DFT results

Q: What does r²SCAN give for Al₆Ru₅ (Immm)?
A: The imaginary part of the interband dielectric function at 0.5 eV is 80, the imaginary part of the interband dielectric function at 0.75 eV is 32, the imaginary part of the interband dielectric function at 1 eV is 22, the imaginary part of the interband dielectric function at 1.25 eV is 22, the imaginary part of the interband dielectric function at 1.5 eV is 18 and the imaginary part of the interband dielectric function at 2 eV is 17.

Task: estimate the r²SCAN result for Sr2Ag4Sn3Bi (P-4m2).
Answer: imaginary part of the interband dielectric function at 3 eV 12 and imaginary part of the interband dielectric function at 5 eV 5.4